Calculated properties

Compound, Space group, Functional, Result
MgRh3Si7, R-3c, DFT-r2SCAN, interband ε2 (3 eV) 20; interband ε2 (5 eV) 15
Ca-Ni-Al compound Ca3Ni3Al, Cmcm, DFT-r2SCAN, interband ε2 (0.5 eV) 79; interband ε2 (0.75 eV) 40; interband ε2 (1 eV) 24; interband ε2 (1.25 eV) 20; interband ε2 (1.5 eV) 17; interband ε2 (2 eV) 13
calcium palladium silicide (Ca2PdSi2), P4/mbm, DFT-r2SCAN, interband ε2 (3 eV) 9.5; interband ε2 (5 eV) 7.7
barium palladium arsenide (Ba2Pd8As), Amm2, DFT-r2SCAN, interband ε2 (3 eV) 10; interband ε2 (5 eV) 4.8